First-principles data

Within r2SCAN+U, Ba8Ca8Mo7SeF56 (P1) (remark: the magnetic order is undecided) is found to have a magnetization M of 0.28 μ_B/atom.

HfSnO4 (Cmmm) was studied in r2SCANh, where its magnetization M equals 0.00 μ_B/atom.

Hf₂₄PbSi₁₅ (Imm2) was studied in r²SCAN, where its magnetization M equals 0.00 μ_B/atom.

Within r2SCAN+rVV10, CaYAlO₄ (CALYO) (I4mm) is found to have a magnetization M of 0.00 μ_B/atom.

Within r2SCANh, InSbSe (P-3m1) is found to have a magnetization M of 0.00 μ_B/atom.

Within r2SCAN+rVV10, CrB-type niobium monoboride (Cmcm) is found to have a magnetization M of 0.00 μ_B/atom.

Within r2SCAN+U, Ti₂V₂O₇ (C2/m) is found to have a magnetization M of 0.00 μ_B/atom.

Within r2SCAN+rVV10, ordered Sb₂Te₂.₅Se₀.₅ (P2/m) is found to have a magnetization M of 0.00 μ_B/atom.